Calculated properties

N12 gives the neutral point defect In_Pt (site 5 of 5) in FePt12In3 (P4/mmm, #123) (32-atom cell, μi = μi(pure element)) (remark: doubtful: it includes the strain energy of another functional's geometry) an energy of formation of -0.6 eV. r²SCAN gives the neutral point defect V_Pd in BaSrPd2Zn2 (P-3m1, #164) (24-atom cell, μi = μi(pure element)) an energy of formation of 1.6 eV.